{"compound": "adsorbate-free W(110) surface", "system": "ordered monolayer of the sulfonic acid C10H5F17O3S (R-SO3H → RSO3* + ½ H2, R = 1H,1H,2H,2H-perfluorodecyl), molecular coverage 2.83 nm⁻², 1 per periodic cell", "method": "optB88-vdW on rev-vdW-DF2 geometries", "remark": "not checked against measurements", "SAM formation energy per molecule vs the unfunctionalized surface and gas-phase precursor (negative if exothermic) [eV]": -3.58}
{"compound": "bare Cu2O(111)", "system": "ordered monolayer of the carboxylic acid C12H24O3 (R-COOH → RCOO* + H*, R = 11-hydroxyundecyl, H* on a surface anion), 4.84 molecules per nm², 3 per cell", "method": "BEEF-vdW on rev-vdW-DF2 geometries", "remark": "not checked against measurements; a non-stoichiometric surface may be more stable; not every molecule is bonded to the surface; protons moved, so the layer isn't quite the equation's product; includes a rearrangement of the surface", "SAM formation energy per molecule vs the unfunctionalized surface and gas-phase precursor (negative if exothermic) [eV]": -1.82}
{"compound": "bare (10-10) surface of GaN", "system": "ordered monolayer of the thiol C12H26S (R-SH → RS* + H*, R = dodecyl, H* on a surface anion), molecular coverage 2.43 nm⁻², 2 per periodic cell", "method": "rev-vdW-DF2", "remark": "not checked against measurements", "SAM formation energy per molecule vs the unfunctionalized surface and gas-phase precursor (negative if exothermic) [eV]": -3.57, "areal reaction energy ΔE/A (uncoated surface and gas as reference, ΔE < 0 favorable) [eV/nm²]": -8.7}
{"compound": "adsorbate-free monoclinic ZrO2(-111) surface", "system": "ordered monolayer of the carboxylic acid C5H10O2 (R-COOH → RCOO* + H*, R = butyl, H* on a surface anion), molecular coverage 2.25 nm⁻², 1 per periodic cell", "method": "r²SCAN+rVV10 on rev-vdW-DF2 geometries", "remark": "not checked against measurements", "SAM formation energy per molecule vs the unfunctionalized surface and gas-phase precursor (negative if exothermic) [eV]": -2.97}
{"compound": "adsorbate-free Co(0001) surface", "system": "ordered monolayer of the phosphonic acid C6H7O3P (R-PO(OH)2 → RPO3* + H2, R = phenyl), molecular coverage 3.81 nm⁻², 2 per periodic cell", "method": "optB88-vdW on rev-vdW-DF2 geometries", "remark": "not checked against measurements", "SAM formation energy per molecule vs the unfunctionalized surface and gas-phase precursor (negative if exothermic) [eV]": -1.84}
{"compound": "clean (0001) facet of α-phase Al2O3", "system": "ordered monolayer of the carboxylic acid C13H10O2 (R-COOH → RCOO* + H*, R = biphenyl-4-yl, H* on a surface anion), molecular coverage 5.11 nm⁻², 2 per periodic cell", "method": "optB88-vdW on rev-vdW-DF2 geometries", "remark": "not checked against measurements", "SAM formation energy per molecule vs the unfunctionalized surface and gas-phase precursor (negative if exothermic) [eV]": -3.23}
{"compound": "bare (100) surface of TiN", "system": "ordered monolayer of the carboxylic acid C13H10O2 (R-COOH → RCOO* + ½ H2, R = biphenyl-4-yl), molecular coverage 3.74 nm⁻², 1 per periodic cell", "method": "rev-vdW-DF2", "remark": "not checked against measurements", "SAM formation energy per molecule vs the unfunctionalized surface and gas-phase precursor (negative if exothermic) [eV]": -2.86, "areal reaction energy ΔE/A (uncoated surface and gas as reference, ΔE < 0 favorable) [eV/nm²]": -10.7, "work function of the bare surface [eV]": 3.20}
{"compound": "adsorbate-free Mo(110) surface", "system": "ordered monolayer of the thiol C8H18S (R-SH → RS* + ½ H2, R = octyl), molecular coverage 4.77 nm⁻², 1 per periodic cell", "method": "r²SCAN+rVV10 on rev-vdW-DF2 geometries", "remark": "not checked against measurements", "SAM formation energy per molecule vs the unfunctionalized surface and gas-phase precursor (negative if exothermic) [eV]": -3.25, "work function of the bare surface [eV]": 4.76}